At the r²SCAN+rVV10 level, Bi/1H-WS2 free-standing monolayer with two adjacent top-face S monovacancies (one Bi atom) (adatom binding site reached from the lower side) (remark: this method missed its lab check) shows a height above the sheet's mid-plane of -4.71 Å.

At the HSE06-D3(BJ)//r²SCAN+rVV10 level, the reaction Hf(C2H5)* + F* + C2H6(g) → Hf(C2H5)2* + HF(g) at a top Hf atom (originally bonded to 5 F and 1 O) on amorphous HfO2 film surface carrying 6.7 fluorine atoms per nm² (1.19 nm² slab cell) (remark: not checked against measurements; a state may be metastable; one patch of a glass that a learned potential made; the surface is metastable, as it has a lower form) shows a reaction energy of the ligand's uptake of 2.55 eV.

At the rev-vdW-DF2 level, the reaction AlH2F* → AlH2* + F* on Al/Rh-terminated RhAl(110) (remark: the saddle has no imaginary mode on a rigid slab) shows a Al-F distance in the transition state (breaking bond) of 3.17 Å, a net Bader charge on the adsorbate in the transition state of -0.05 e and a zero-point correction to the forward barrier of 0.00 eV.

According to hybrid DFT (HSE06), Au on Si's site next to C on Si's site in diamond cubic Si (space group Fd-3m) (charge 0, spin 1/2, about Cs symmetry, nucleus: Si with 4 Si at 2.35 to 2.38 Å, 5.86 Å from the atom with the most spin, mean of 2 alike) (remark: the isotropic part lacks core polarization) has an isotropic ²⁹Si hyperfine coupling a of -19.9 MHz and an axial ²⁹Si hyperfine coupling b (A∥ = a + 2b) of -4.08 MHz.

According to DD-r²SCAN, a cadmium substitutional on silicon in beta-silicon nitride (lowest-energy structure taken separately for each charge) (remark: not checked against measurements) has a lowest principal value of the elastic dipole (positive if it expands the crystal) (charge -2, Fermi level at the valence band top) of 20.3 eV, a middle principal value of the elastic dipole (positive if it expands the crystal) (charge -2, Fermi level at the valence band top) of 29.6 eV and a highest principal value of the elastic dipole (positive if it expands the crystal) (charge -2, Fermi level at the valence band top) of 30.6 eV.

At the r²SCAN+rVV10 level, t-phase (P42/nmc) Hf0.5Zr0.5O2 with Y and Ce dopants on 6.25% and 3.12% of the cation sites and compensating vacancies on 1.56% of the O sublattice (σ = 0, single SQS configuration, Zr15Hf14Y2CeO63) (remark: not checked against measurements) shows a mean optical permittivity of 4.94.

According to r²SCAN+rVV10 on rescaled r²SCAN geometries, the V_Al–F complex in IrAl (space group Pm-3m, no. 221) (F with 8 Ir and 6 Al neighbors) (remark: not checked against measurements; the real crystal is probably full of vacancies, unlike this ideal one) has a binding energy of interstitial F to the vacancy (positive if they attract, without zero-point energy) of 2.00 eV and a binding energy of interstitial F to the vacancy (positive if they attract, with zero-point energy from r2SCAN) of 2.04 eV.

According to ωB97M-V/SMD//B3LYP-D4, Si–Cl bond cleavage by HF2⁻ in aqueous solution in the Si(OSiH3)2(OH)-Cl cluster model of SiO2 with residual Cl (extra explicit waters: 3, etchant: 1 M, mechanism: associative, path: alternative to the lowest found) (remark: this method missed its lab check) has a Gibbs energy barrier at 25 °C (largest rise from the reactants or any minimum reached first) of 38.5 kJ/mol.

According to transition-state theory with Eckart tunneling on PBE0-D3(BJ)//ωB97X-D3(BJ), the gas-phase silylation Rh(acac)(cod) + Si2H6 → Rh(SiH3)(cod) + SiH3OC(CH3)(CHC(CH3)(O)) (acac: acetylacetonate, cod: 1,5-cyclooctadiene) (remark: not checked against measurements; a far lower saddle may exist) has a log10 of the rate constant in cm³ molecule⁻¹ s⁻¹ (100 °C, high-pressure limit) of -22.5, a log10 of the rate constant in cm³ molecule⁻¹ s⁻¹ (200 °C, high-pressure limit) of -20.7, a log10 of the rate constant in cm³ molecule⁻¹ s⁻¹ (300 °C, high-pressure limit) of -19.8 and a log10 of the rate constant in cm³ molecule⁻¹ s⁻¹ (400 °C, high-pressure limit) of -19.1.

At the HSE06 on r²SCAN+rVV10 geometries level, a freestanding (010)-oriented monoclinic Hf0.5Zr0.5O2 (P21/c) thin film with a thickness of 6 cation layers (alternating Hf/Zr layers, 2 substitution(s) of 2 F for one O per 27 Å² cell on each side) (remark: this method missed its lab check; the k-mesh can miss a band edge) shows an ionisation energy (from the bulk band edge, mean of both faces) of 9.89 eV.

At the DFT-PBEsol level, Al0.67Sc0.33N (wurtzite), In content 16.7% of cation sites (σ = 0, single SQS configuration, Al24Sc16In8N48) shows a static permittivity perpendicular to c (at fixed strain) of 10.54 and a static permittivity along c (at fixed strain) of 14.02.

At the transition-state theory on r²SCAN+rVV10 level, the etch step (*Si)2(*SiH)GeH + Cl2(g) → (*Si)2GeHCl + *SiHCl (Cl2 breaking the Ge-Si dimer bond) on Si0.5Ge0.5(100)-(2×1) surface, each dimer atom capped by one H (initial first coordination shell of one Ge: H at 1.54 Å and Si at 2.40, 2.41, 2.44 Å, in-plane cell area 1.22 nm²) (remark: this method missed its lab check on barriers; a lower path may exist; one random arrangement of the alloy) shows a log10 of the rate of crossing the barrier in s⁻¹ (from the gas at 1 Torr, per free site, 25 °C) of 1.6, a log10 of the rate of crossing the barrier in s⁻¹ (from the gas at 1 Torr, per free site, 250 °C) of 2.2, a log10 of the rate of crossing the barrier in s⁻¹ (from the gas at 1 Torr, per free site, 600 °C) of 2.6, a log10 of the rate constant of crossing the barrier in s⁻¹ (from the adsorbed state, 25 °C) of 7.4, a log10 of the rate constant of crossing the barrier in s⁻¹ (from the adsorbed state, 250 °C) of 9.5 and a log10 of the rate constant of crossing the barrier in s⁻¹ (from the adsorbed state, 600 °C) of 10.7.

At the r²SCAN+rVV10 level, CoCp2 adsorbed on bare Mo(110) (molecular adsorbate, areal density 0.89 nm⁻²) (remark: this method missed its lab check; partly dissociated, with a bond stretched by over 18%) shows an adsorption energy (negative if bound) of -3.49 eV.

According to r²SCAN+rVV10, polar orthorhombic (Pca21) HfO2 with Zr on 75% of the cation sites, with the dopants filling adjacent cation planes in turn, normal to the polar phase's c axis (stress-free, Zr24Hf8O64 cell) has a volume per cation site of 33.69 Å³ and a mean polar displacement of the anions from their fluorite sites of 0.287 Å.

According to LAK on r²SCAN geometries, an O atom (bonded to 2 In and 2 Zn; 2.95 Å from the defect) at an O vacancy holding one H (charge +1; as H on metal; the missing O was bonded to 2 In and 1 Zn; nearest metals Zn at 1.9 Å, In at 1.9 Å, In at 2.1 Å, Zn at 3.4 Å and Zn at 3.5 Å) in amorphous In-Zn oxide (In:Zn = 1:1) (remark: such values missed their lab check; a learned potential made the glass) has a quadrupole coupling C_Q of ¹⁷O of 1.47 MHz.

According to r²SCAN+rVV10, La on the Hf sublattice paired with a missing O atom at the 180° ferroelectric domain wall on (100) in polar orthorhombic (Pca2₁) HfO2 (same sign of tetragonal distortion in both domains, no polar-layer offset, defect of charge +1 at fractional coordinates (0, 0, 0) and (0.25, -0.25, 0.25) of the paraelectric parent, 3-coordinated oxygen site, wall area 51 Å² per defect) (remark: the defect changes its form as the wall passes) has a shortest bond of La (in its preferred domain) of 2.18 Å and a Bader charge of La (in its preferred domain) of 2.11 e.